Calculated properties

GGA-PBEsol gives InAl2Sb3 (Imm2) (+1.5% shear strain between [010] and [100]) a hole effective mass (harmonic mean over directions) of 0.123 m_e, a strain energy of 0.387 meV atom⁻¹ and a tangential stress of 0.267 GPa.

MACE-MPA-0 (machine-learned potential) gives AgDySe2 (R-3m) a volume of 24.7 Å³/atom.

GGA-PBEsol predicts that C2Ga2NbZr3 (P-6m2) has a heat of formation of -0.76 eV atom⁻¹.

Hartree-Fock predicts that I6In2LaNa (R3) ([0001] axis strained uniaxially by -4.5%) has a theoretical energy band gap of 8.57 eV.

r²SCAN predicts that CrFeH (Pmma) has a volume of 7.7 Å³/atom.

PET-MAD-S 1.6 (machine-learned potential) predicts that Hf2Rh3 (I4/mmm) has a volume of 16.6 Å³/atom.

LAK gives BiNa2S2ScSe2 (P2/m) ((001) biaxial strain, ε∥ = +1.5%, ε⊥ = 0) (remark: doubtful) an average electron effective mass of 0.90 m_e.

MVS gives Sc3FeSn (Pm-3m) a mean density of states in a window of roughly ±0.2 eV centred on EF of 0.560 states/eV per atom.

MN12-L predicts that CN3Nb2Ta2 (Cm) (-3% strain along the [100] axis, no transverse cell relaxation) has a mean density of states in a window of roughly ±0.2 eV centred on EF of 0.286 states/eV per atom.

GGA-PBEsol predicts that Ir2Pb (Pnma) (on the lattice of Ir2Sn) has a K0 of 287 GPa.

HSE predicts that AlAs3B2 (P6_3mc) has a theoretical Eg (direct) of 1.305 eV.

r²SCAN predicts that BaCuZn2 (Cmcm) (+2% biaxial strain in the (100) plane) has an a of 4.064 Å, a lattice parameter b of 11.99 Å, a lattice constant c of 7.656 Å, a density of 5.904 g/cm³, an average nearest-neighbor distance ⟨dNN⟩ of 2.697 Å and a shortest Ba–neighbor distance in the first coordination shell of 3.232 Å.

GGA-PBEsol predicts that HgMg2S2Te (P3m1) (+1% strain along the [0001] axis, no transverse cell relaxation) has a theoretical energy band gap of 0.00 eV.

GGA-PBEsol predicts that Li2Pd5Sb (I4/mmm) has a heat of formation of -0.39 eV atom⁻¹.

HSE predicts that CaIn2Bi2 (P63/mmc) has a volume of 34.4 Å³/atom.

r2SCAN+D3(BJ) predicts that alpha-O (C2/m) ([010] axis strained uniaxially by +2%) has a largest atomic spin magnetic moment of 0.659 Bohr magnetons, a strain energy of 0.161 meV atom⁻¹ and a longitudinal stress in uniaxial tension (+) or compression (−) of 0.103 GPa.